Simulation summary

| Formula | Space group | Case | Method | E_strained − E_unstrained [meV atom⁻¹] | avg. in-plane stress (+ = tension) [GPa] |
|---|---|---|---|---|---|
| orthorhombic TiVCo₂Si₂ | Pmn2₁ | -0.75% biaxial strain in the (001) plane | PET-MAD-S 1.6 (machine-learned potential) | 1.427 | -2.511 |